AlCp adsorbed on Al-terminated Ni2Al3(10-11) by RPBE//rev-vdW-DF2 (remark: the same calculation in rev-vdW-DF2 missed its lab check) → formation energy (against AlCp(g)) -1.34 eV, E$_{form}$ (ref. Al(s), CH$_4$(g), H$_2$(g)) 5.89 eV
otherwise clean InP(110) surface, reaction Cl* + H* → HCl(g) (recombinative desorption) at two top atoms that face each other across a trough (In-Cl and P-H), 1.47 nm² slab cell by RPBE//r2SCAN+rVV10 (remark: r2SCAN+rVV10 missed its lab check on barriers; the saddle may be that of another motion) → activation energy 0.88 eV, energy barrier of the reverse surface reaction, from adsorbed products 0.01 eV, max(E$_j$ − E$_i$) over all states i and later states j of the reaction path, including the desorbed state 0.88 eV
N5 Ta4 [I4/m], Os atom occupying a N lattice site ($\mathrm{Os_{N}}$), most favorable crystallographically distinct site by r2SCAN meta-GGA → Os Bader charge -0.87 e, local magnetic moment on Os 0 μB, relaxation volume 8.2 Å³, d$_{min}$(Os-N) 2.45 Å, d$_{min}$(Os-Ta) 2.50 Å
the reaction Sc(N(CH3)2)* + H* → Sc* + HN(CH3)2* on Sc/Si-terminated ScSi(010) (axes c < a < b) by r2SCAN+rVV10//rev-vdW-DF2 (remark: the same calculation in rev-vdW-DF2 missed its lab check; the saddle is only one stage's, and another may be higher; DFT didn't follow the whole path) → transition-state energy relative to the separately adsorbed reactants 2.00 eV